Q: What does one-shot HSE06 on r²SCAN+rVV10 orbitals and geometries give for a freestanding (011)-oriented Hf0.5Zr0.5O2 thin film 8 cation layers thick, cut from the ferroelectric orthorhombic Pca2_1 phase (polar c axis, alternating Hf/Zr planes, (1×2) surface cell, 1 O²⁻ added to the positive face and as many removed from the negative face per 75 Å²) (remark: not checked against measurements; the k-mesh can miss a band edge)?
A: The ionization energy (IE) of the surface toward which the polarization points is 6.39 eV, the IP (P⁻ surface) is 6.56 eV, the electron affinity E_vac − EC on the side with positive bound polarization charge is 1.90 eV, the electron affinity (EA) on the face with negative polarisation charge is 2.07 eV and the calculated E_gap (counting any surface states) is 4.49 eV.

Q: What does one-shot HSE06 on r²SCAN+rVV10 orbitals and geometries give for a free-standing HfO2 slab (parent phase: antipolar orthorhombic Pbca, orientation: (100), cation layers: 6) (10.0 x 5.2 x 5.0 Å reference cell for hkl, uncovered surfaces) (remark: this method missed its lab check; the k-mesh can miss a band edge)?
A: The ionization energy from the bulk VBM averaged over both surfaces is 8.74 eV.

Task: estimate the HSE06 on r²SCAN+rVV10 geometries result for a freestanding (010)-oriented ZrO2 thin film 6 cation layers thick, cut from the ferroelectric orthorhombic Pca2_1 phase (P ∥ c, 4 H2O(ads) per face, 27 Å² cell) (remark: this method missed its lab check; some molecules are loosely bound and turn easily; sensitive to the arrangement of H; the k-mesh can miss a band edge).
Answer: bulk-referenced ionization potential on the side with the higher vacuum level 8.57 eV and IE from the bulk valence band edge (lower-E_vac face) 7.04 eV